trigonal LuLaO₃ (P3m1, no. 156); PBEsol; hole mass (harmonic mean over directions): 1.095 m_e
vacancy-ordered double perovskite PtK₂Br₆ (Fm3̄m, no. 225), at 2 GPa; PBE (remark: doubtful); hole mass (harmonic mean over directions): 0.997 m_e